Compound  Symmetry  Case  Theory  Remark  Result
tetragonal HfZnBi  I4/mmm  +4.5% shear, axes [110] and [001]  GGA-PBEsol  -  density of electronic states g(E) within roughly 0.2 eV on either side of the Fermi level 0.452 states/eV per atom; strain energy Es 5.083 meV/atom; σ_shear 1.660 GPa
ScMnC2  P4/nmm  -  GGA-PBEsol  -  calculated Eg 0.00 eV
orthorhombic B₈P₆SbAs  Amm2  -  HSE  -  lattice parameter a 6.559 Å; length of lattice vector b 6.558 Å; c-axis length 9.263 Å; crystal density 3.909 g/cc; average nearest-neighbor distance 1.974 Å; shortest Sb nearest-neighbour distance 2.180 Å
K3Rb3H4F2  C2  -  r²SCAN+D4+SOC  -  calculated minimum vertical band gap 4.126 eV
orthorhombic silicon monosulfide (SiS)  Cmc2₁  under uniaxial strain of +2.25% in the [100] direction  rVV10  doubtful: the gap is so narrow that the bands may be crossed or inverted  calculated minimum vertical band gap 0.124 eV
orthorhombic Cr₃Au₅  Cmmm  biaxially strained by -3% in the (001) plane  GGA-PBEsol  not the ground state  magnetization M 1.48 μ_B/atom
trigonal Ce₂HfO₆  P3̄m1  -  GGA-PBEsol  doubtful: the result may have an error that comes from the set-up or the analysis  electron effective mass 4.84 m₀
cubic Ba₂UMgS₆  Fm3̄m  -  r²SCAN+SOC  -  hole effective mass (harmonic mean over directions) 0.664 m₀
orthorhombic Hf₂Zr₂CrN₅  Immm  FM  r²SCAN  -  density of electronic states g(E) within roughly 0.4 eV on either side of the Fermi level 0.303 states/eV per atom; spin polarization near EF 6.18 %; largest single-site spin moment (m_max) 2.812 μB
tetragonal Nb₄Ru₅Al  P4/mmm  -  SCAN  -  density of electronic states g(E) within roughly 0.2 eV on either side of the Fermi level 0.835 states/eV per atom
monoclinic TlCu₃Se₂  C2/m  -  HISS  -  calculated Eg 0.98 eV
cubic ZrGa₁₂  Fm3̄m  -  HSE  -  calculated Eg 0.00 eV